Computed values

* MgCd3ZnS3Se2 [P1], P1 order with 47% unlike pairs: DFT (PBEsol) (remark: doubtful: it relaxed to a cell whose proportions differ from the given one's by over 8%) formation energy per atom -0.78 eV atom⁻¹
* Sr2MgHgAs4 [I-4m2]: PET-MAD-S 1.6 (machine-learned potential) formation energy per atom -0.79 eV atom⁻¹
* RuMnTa2 [P4/mmm, No. 123]: PET-OMat-S (machine-learned potential) formation energy per atom -0.31 eV atom⁻¹
* SnCdCu2S2Se2 [Pc, No. 7]: rMS-RPBEl (remark: doubtful: it includes the strain energy of another functional's geometry) formation energy per atom -0.28 eV atom⁻¹
* Au2SiSe3 [Cmc2_1, No. 36]: DFT-LDA (remark: doubtful: it relaxed to a cell whose proportions differ from the given one's by over 8%) formation energy per atom -0.10 eV atom⁻¹
* WCr2PtN [P4/mmm]: SCAN (remark: doubtful: it includes the strain energy of another functional's geometry) formation energy per atom -0.47 eV atom⁻¹
* Sc6CSb [R-3, No. 148]: MACE-MPA-0 (machine-learned potential) (remark: doubtful) formation energy per atom -0.43 eV atom⁻¹
* InAg7 [Fm-3m, No. 225]: MS1 formation energy per atom -0.05 eV atom⁻¹
* Na3LaCl6 [R3]: HSE06 hybrid DFT formation energy per atom -2.20 eV atom⁻¹
* NbSc2LiO6 [P2_1/c, No. 14]: SevenNet-0 (machine-learned potential) formation energy per atom -2.99 eV atom⁻¹
* MnYCsCl6 [P-31m, No. 162]: BEEF-vdW (remark: doubtful: it includes the strain energy of another functional's geometry) formation energy per atom -1.97 eV atom⁻¹
* NbTaBa2O6 [P4/mmm, No. 123]: DFT (PBEsol) formation energy per atom -3.03 eV atom⁻¹